DFT results

Q: What does PET-OMAD-S (machine-learned potential) give for LaPtAuAl2 [P4/nmm] (remark: without LO-TO splitting)?
A: The highest Γ-point phonon frequency is 302 1/cm.

Q: What does PET-OMat-S (machine-learned potential) give for MnFe3 [I4/mmm] (remark: without LO-TO splitting)?
A: The highest Γ-point phonon frequency is 259 1/cm.

Q: What does PBEsol give for ordered FeGe0.5Si0.5 [P4/mmm] (remark: without LO-TO splitting)?
A: The highest Γ-point phonon frequency is 406 1/cm.

Q: What does PBEsol give for Pt2CuIn4 [R-3m] (remark: without LO-TO splitting)?
A: The highest Γ-point phonon frequency is 220 1/cm.

Task: estimate the PBEsol result for HfTaNb [I4mm] (remark: without LO-TO splitting).
Answer: highest Γ-point phonon frequency 184 1/cm

Q: What does SevenNet-0 (machine-learned potential) give for AgCo2NiF8 [Cmmm] (remark: not the ground state; without LO-TO splitting)?
A: The highest Γ-point phonon frequency is 374 1/cm.

Q: What does PET-OMat-S (machine-learned potential) give for ordered RuGe0.25Si0.75 [P4/mmm] (remark: without LO-TO splitting)?
A: The highest Γ-point phonon frequency is 466 1/cm.

Q: What does PBEsol give for Ba3SrPt3 [R-3] (remark: without LO-TO splitting)?
A: The highest Γ-point phonon frequency is 146 1/cm.

Q: What does PBEsol give for CsHSe [P21/m] (remark: without LO-TO splitting)?
A: The highest Γ-point phonon frequency is 2291 1/cm.

Q: What does PET-OMat-S (machine-learned potential) give for PdPS [P213] (remark: without LO-TO splitting)?
A: The highest Γ-point phonon frequency is 415 1/cm.

Q: What does SevenNet-0 (machine-learned potential) give for La5IrGa2 [Pbam] (remark: without LO-TO splitting)?
A: The highest Γ-point phonon frequency is 118 1/cm.

Q: What does PET-OMat-S (machine-learned potential) give for HfMn2P2 [I4/mmm] (remark: without LO-TO splitting)?
A: The highest Γ-point phonon frequency is 452 1/cm.

Task: estimate the PBEsol result for Hf5ZrCo4 [P4/mmm] (remark: without LO-TO splitting).
Answer: highest Γ-point phonon frequency 187 1/cm

Q: What does SevenNet-0 (machine-learned potential) give for CuGeAsS [R3m] (remark: without LO-TO splitting)?
A: The highest Γ-point phonon frequency is 346 1/cm.

Task: estimate the PBEsol result for Ga4BP5 [R3m] (remark: without LO-TO splitting).
Answer: highest Γ-point phonon frequency 717 1/cm

Q: What does PET-OMat-S (machine-learned potential) give for Sc4Pd2Al [R-3m] (remark: without LO-TO splitting)?
A: The highest Γ-point phonon frequency is 276 1/cm.